Computed values

With RPBE, we obtain for Cl substituting for Cu at the Σ5 (310)[001] symmetric tilt grain boundary in θ-CuAl2 (boundary loaded with 1.1 solute atoms per nm²) (remark: not checked against measurements; may include another fault beside the boundary) a segregation energy at the most favorable site relative to the corresponding bulk CuAl2 site, negative if segregating of -0.65 eV.